Calculated properties

| formula | symmetry | case | theory | remark | isotropic hyperfine interaction with the oxygen-17 nucleus [MHz] | anisotropic ¹⁷O hyperfine coupling constant b (A∥ = a + 2b) [MHz] |
|---|---|---|---|---|---|---|
| alpha-quartz SiO2 | P3221 | F on O's site next to a vacancy of O, charge 0, spin 1/2, about C1 symmetry, nucleus: O with 2 Si at 1.61 to 1.62 Å, 3.19 Å from the atom with the most spin | r2SCAN on HSE06 geometries | in a test radical the isotropic part was over 25% off the all-electron value | -21.6 | -2.39 |